First-principles data

When AsClMg₂ [R3m] is calculated with MACE-MPA-0 (machine-learned potential) (remark: doubtful: it relaxed to a cell whose proportions differ from the given one's by over 8%), the volume is 27.6 Å³ per atom.
When Ag₃Cu₅O₄ [Cm] (-1.5% biaxial strain in the (001) plane) is calculated with CHGNet 0.3.0+D3(BJ) (machine-learned potential), the volume is 14.1 Å³ per atom.
We ran PBEsol on Al₂N₅Sc₃ [C2/m] (-4.5% biaxial strain in the (100) plane, other dimensions held) and found that its strain energy per atom is 79.87 meV atom⁻¹ and its half-trace of the in-plane stress tensor (compression negative) is -30.84 GPa.
When tungsten diarsenide [I4/mmm] is calculated with MACE-MPA-0 (machine-learned potential), the E_form is 0.19 eV per atom.
We ran vdW-DF-C09 on Hf₂O₈SiW [Pm] (at 1.5 GPa) and found that its theoretical electronic band gap is 0.00 eV.
When chromium mononitride [P6̄m2] is calculated with PBE, the a-axis length is 2.681 angstrom, the c is 2.596 angstrom, the mass per unit volume is 6.784 g/cm^3, the mean nearest-neighbour distance is 2.020 angstrom, the shortest N–neighbor distance in the first coordination shell is 2.020 angstrom and the distance from N to its farthest first-shell neighbor is 2.020 angstrom. As measured, CrN (cubic, Fm-3m) has a density of 6.14 g/cm³ (theoretical density).
When rock-salt lanthanum monoarsenide [Fm3̄m] (at 1 GPa) is calculated with LDA (remark: doubtful), the DOS within ~0.2 eV of E_F is 0.127 states/eV per atom.
When GePt₈Si₇ [Pm] (+2.4% biaxial strain in the (001) plane) is calculated with PBE, the volume is 16.0 Å³ per atom.
When CFKO₃Sr [P6̄m2] (+4.5% uniaxial strain along [0001]) is calculated with PBE+D3(BJ)-ATM (remark: doubtful), the hole conductivity effective mass (directional harmonic mean) is 1.904 m0.
When Nb₂S₅ [I4/mmm] is calculated with MACE-MPA-0 (machine-learned potential), the volume is 35.3 Å³ per atom.
When titanium nitride fluoride [F4̄3m] (on the lattice of HfNF) is calculated with HSE06, the theoretical E_g^dir is 3.340 eV.
When HfN₂W [P6̄m2] is calculated with MACE-MPA-0 (machine-learned potential), the elastic stiffness c44 is 81.56 GPa, the Poisson's ratio (Voigt–Reuss–Hill average) is 0.287, the v_L (polycrystal) is 4.600 km/s, the transverse acoustic velocity v_T in polycrystalline form is 2.512 km/s and the Θ_D (elastic) is 376.9 K.